{"compound": "Ag₃Gd₃Ge₂Si", "space_group": "P6̄", "method": "SevenNet-0 (machine-learned potential)", "Voigt–Reuss–Hill shear modulus [GPa]": 29.63, "VRH-averaged elastic modulus E [GPa]": 79.33, "highest Γ-point phonon frequency of the simulation cell [1/cm]": 235.1, "mixing enthalpy with respect to P6̄2m GdAgSi and P6̄2m GdAgGe [meV per atom]": 2.230, "VRH Poisson's ratio": 0.339, "v_L (polycrystal) [km s⁻¹]": 3.803}
{"compound": "Mg2Ge2Se3Te3", "space_group": "Cm", "method": "r²SCAN", "lattice constant a [Å]": 17.15, "b [Å]": 4.087, "lattice parameter c [Å]": 7.926, "density [g/cm^3]": 4.883, "mean NN distance [Å]": 2.631, "β (conventional cell) [°]": 94.90}
{"compound": "C₂OTi₃ (010) surface", "space_group": "C2/m", "system": "4.5 Å thin film", "method": "BEEF-vdW", "DOS within ~0.2 eV of E_F [states/eV per atom]": 0.344}
{"compound": "I₄O₃W₂", "space_group": "P1̄", "system": "selenium at the iodine position (SeI) (site 3 of 3), 1/16 substitution", "method": "optPBE-vdW", "remark": "doubtful: the moment doesn't fit the electron count, so bands are partly filled on this k-mesh", "total spin moment m_s of the cell [μ_B]": 0.888, "maximum site-projected spin moment [μ_B]": 0.172}
{"compound": "AgSeY₂ (001) surface", "space_group": "Cmcm", "system": "8.3 Å thin film", "method": "HSE06", "work function φ [eV]": 3.19}
{"compound": "WIr2In", "space_group": "P4/mmm", "system": "(110) surface, 4.0 Å film", "method": "LDA", "remark": "doubtful: it includes the strain energy of another functional's geometry", "surface formation energy [J/m^2]": 2.91}
{"compound": "IrKLi₆O₆", "space_group": "R3̄m", "measured": "a = 8.196, c = 7.1 Å (stuffed α-Li6UO6 type)", "method": "r²SCAN", "lattice constant a [Å]": 8.151, "lattice parameter c [Å]": 7.108}
{"compound": "InLa₈Mg₂ (001) surface", "space_group": "C2/m", "system": "15.2 Å thin film", "method": "PBEsol", "DOS within ~0.2 eV of E_F [states/eV per atom]": 1.200}